Calculated properties

According to hybrid DFT (HSE06), Sc3TaS7 (R-3) (temperature: 300) has a c-axis κ_l at T = 300 K obtained by solving the BTE at the HSE06 level of 1.73 W/(m·K).
At the an independent-particle absorption spectrum (r²SCAN+rVV10, shifted to HSE06's gap) level, In2SnSe3 (P3m1) shows a theoretical offset of the absorption edge above E_g of 0.05 eV, a birefringence at 589 nm of 0.001 and a real part of the complex refractive index at 589 nm of 3.35.
At the anisotropic Eliashberg theory in r²SCAN level, ScZr2N3 (Immm) shows a superconducting transition temperature from anisotropic Eliashberg theory with the r2SCAN functional of 3.4 K.
According to DFT (PBEsol), ZrMoGeC (P-6m2) has a ΔE_f of -0.56 eV per atom.
According to r²SCAN, with independent particles, MnRuAl3 (P4mm) has a k_film(193 nm) of 2.37, an index of refraction of the film at 193 nm of 2.07 and a film thickness required to reach an optical density of 3 at 193 nm of 44 nm.
At the DFT (r2SCAN) level, Li15MgCu8Sn8 (F-43m) shows a magnetization M of 0.00 Bohr magnetons per atom.
According to Boltzmann equation in r²SCAN, TmHO (P21/c) has a proportion of κ_L due to wave-like phonon tunnelling at 300 K (Boltzmann equation, r2SCAN) of 1.09 %, a ratio of largest to smallest principal lattice thermal conductivity at 300 K from the phonon Boltzmann equation at the r²SCAN level of 2.09, a κ_lat along the lowest-conductivity axis (T = 300 K, r²SCAN) of 14.1 W/(m·K), a mean relative phonon linewidth at 300 K (BTE, r2SCAN) of 1.06 % and an orientation-averaged phonon thermal conductivity at 300 K from r²SCAN Boltzmann transport calculations of 22.89 W/(m·K).
According to DFT (r2SCAN), CaZr4As5 (R-3m) has a magnetization M of 0.00 Bohr magnetons per atom.
At the DFT (r2SCAN) level, SnBi2Sb2 (P-3m1) shows a modulus of elasticity in shear of 20 GPa and a Young's modulus E of 50 GPa.
At the hybrid DFT (HSE06) level, KCaCrO4F (C2/c) shows a theoretical minimum direct band gap of 4.46 eV.
At the DFT (r2SCAN) level, CaNd3Te4 (I4/mmm) shows an average volume per atom of 32.1 Å^3/atom.
According to DFT (r2SCAN), Mg5ZrTa2N8 (P1) has a magnetization M of 0.00 Bohr magnetons per atom.